Calculated properties

PBEsol run on NiPtFeMn (space group R3m) (remark: not the ground state) finished: calculated VBM–CBM gap = 0.00 eV
rev-vdW-DF2 run on C, nanosheet, bilayer, 0° twist, C atop C (remark: doubtful) finished: workfunction = 4.42 eV